First-principles data

La$_2$Mn$_2$O$_7$Sr (I4/mmm) was studied in r2SCAN+U, where its mean Bader atomic volume of strontium equals 16.2 Å3, its mean Bader atomic volume of lanthanum equals 18.0 Å3, its mean Bader atomic volume of manganese equals 7.4 Å3 and its mean Bader atomic volume of oxygen equals 12.8 Å3.

PdTeTl (C2/m) was studied in r2SCAN+rVV10, where its ρλ figure of merit along the worst transport axis equals 81.5 ×10⁻¹⁶ Ω m².

Within r²SCAN, CaGeO$_5$Pb (C2/c) is found to have a m$_e$* of 0.40 m_0.

B$_2$F$_2$O$_3$Sn (P31m) was studied in r²SCAN, where its compression modulus equals 64 GPa.